Task: estimate the r²SCAN result for Pb2TeO5 in C2/c, No. 15.
Answer: calculated smallest direct gap 2.95 eV and calculated fundamental gap including spin–orbit effects 2.57 eV

Q: What does r²SCAN give for Ho2SiO4S in Pbcm (remark: 4f levels left out)?
A: The calculated smallest direct gap is 3.15 eV.